{"compound": "indium(III) oxide (In2O3)", "space_group": "C2/m", "method": "DFT (r2SCAN)", "dimensionless Fröhlich parameter α (electrons)": 1.09, "Fröhlich polaron binding energy for electrons [meV]": 62.3, "Fröhlich polaron mass for electrons [m_e]": 0.231, "mean LO-phonon energy ELO [meV]": 56, "ε∞ (polaron model input)": 4.50, "static relative permittivity εs entering the polaron model": 15.6}
{"compound": "InO", "space_group": "I4/mmm", "method": "DFT (r2SCAN)", "dimensionless Fröhlich parameter α (electrons)": 0.59, "Fröhlich polaron binding energy for electrons [meV]": 37.4, "Fröhlich polaron mass for electrons [m_e]": 0.171, "hole Fröhlich coupling constant α": 1.26, "Fröhlich polaron binding energy for holes [meV]": 81.7, "mean LO-phonon energy ELO [meV]": 63}
{"compound": "SrMgSnO4", "space_group": "Pmc21", "method": "DFT (r2SCAN)", "dimensionless Fröhlich parameter α (electrons)": 1.54, "Fröhlich polaron binding energy for electrons [meV]": 109.4, "Fröhlich polaron mass for electrons [m_e]": 0.469, "mean LO-phonon energy ELO [meV]": 70, "ε∞ (polaron model input)": 3.70, "static relative permittivity εs entering the polaron model": 11.5}
{"compound": "ordered Ga0.25Al0.75N", "space_group": "Pmn2_1", "method": "DFT (r2SCAN)", "dimensionless Fröhlich parameter α (electrons)": 0.66, "Fröhlich polaron binding energy for electrons [meV]": 70.9, "Fröhlich polaron mass for electrons [m_e]": 0.337, "hole Fröhlich coupling constant α": 1.47, "Fröhlich polaron binding energy for holes [meV]": 158.8, "mean LO-phonon energy ELO [meV]": 106}